{"compound": "Ti(CH3CH(CH3)O)(CH3C(CH3)O) adsorbed on Si-terminated C54-TiSi2(111)", "method": "rev-vdW-DF2", "adsorbate net charge from Bader charge analysis [e]": 0.09, "ΔΦ_ads at an area of 1.36 nm² per adsorbate [eV]": -0.41, "harmonic ν_max of the adsorbate [cm^-1]": 3017}
{"compound": "Ta(NtBu)(NEt2)3 adsorbed on Si(100)-(2×1), with one OH and one H on each dimer, and every OH on the same side of the row", "system": "coverage 0.42 per nm², reacted: TaC16H40N4 (with H from the surface, on O)", "method": "HSE06-D3//r2SCAN+rVV10", "remark": "not checked against measurements; other products may be lower", "energy of reactive adsorption from the gas phase, negative for exothermic adsorption [eV]": -2.04}
{"compound": "gas-phase ion-pair formation e⁻ + ZrF4(NMe3) → ZrF3(NMe3)⁺ + F⁻ + e⁻", "method": "PBE0-D3(BJ)//ωB97X-D3(BJ)", "remark": "not checked against measurements", "Eth (thermochemical, 0 K) [eV]": 8.87}
{"compound": "dissociation of adsorbed CH3OH into adsorbed CH2OH and H on Ru(0001) with 1.3 preadsorbed ethylbenzene molecules per nm²", "system": "1.59 nm² cell, PhEt: ethylbenzene", "method": "RPBE//rev-vdW-DF2", "remark": "not checked against measurements", "surface reaction energy ΔE, each adsorbate in its own cell [eV]": 0.14}
{"compound": "4H-SiC", "system": "missing Si atom (VSi), 4H polytype, charge -3, spin 1/2, on the quasi-cubic site of Si, about Cs symmetry, nucleus: C with 3 Si at 1.78 to 1.79 Å, 3.39 Å from the atom with the most spin", "method": "PBEsol on HSE06 geometries", "remark": "a mean over unlike nuclei or directions; rough, as it's sensitive to the k-mesh", "isotropic ¹³C hyperfine coupling constant [MHz]": -0.94, "axial component b of the carbon-13 hyperfine tensor (A∥ = a + 2b) [MHz]": 0.94}
{"compound": "amorphous InGaZnO4 (cooled at 270 K/ps)", "system": "O atom (neighbours Ga at 1.82 Å (which has 4 O), In at 2.03 Å (4 O), Zn at 2.18 Å (3 O); 1.95 Å from the defect) at an O vacancy holding one H (charge 0; as H on metal; the missing O was bonded to 1 In, 1 Ga and 1 Zn; nearest metals Zn at 1.4 Å, Ga at 2.0 Å, In at 3.0 Å, In at 3.2 Å and Ga at 3.3 Å)", "method": "HSE06 on r2SCAN geometries", "remark": "a learned potential made the glass; it may ionize in a larger cell; this form is never the stable one in HSE06", "integrated s spin density within the atom's PAW sphere [electrons]": 0.006, "spin-up minus spin-down p occupancy of the atom's PAW sphere [electrons]": 0.093}
{"compound": "α-cristobalite SiO2(101) with 4.9 Q³ silanols/nm²", "system": "O atom (in C8H21HfO4; bonded to H, C and Hf; donating an H bond to O) of reacted Hf(OEt)4 (turned into C8H21HfO4 (with H from the slab, on O)), surface coverage 0.61 nm⁻²", "method": "r2SCAN ΔSCF on r2SCAN+rVV10 geometries", "remark": "not checked against measurements; other products may be lower", "core-level O 1s binding-energy shift (relative to O bonded to C and Hf in gaseous Hf(OEt)4) [eV]": 2.09, "initial-state part of the O 1s shift (relative to O bonded to C and Hf in gaseous Hf(OEt)4) [eV]": 2.05, "final-state (screening) part of the O 1s shift (relative to O bonded to C and Hf in gaseous Hf(OEt)4) [eV]": 0.04}
{"compound": "Mo", "space_group": "Im-3m", "system": "Al_Mo-O_i pair, 108 atoms in the defect-free supercell", "method": "r2SCAN meta-GGA", "Al–O distance in the lowest-energy configuration found [Å]": 1.77}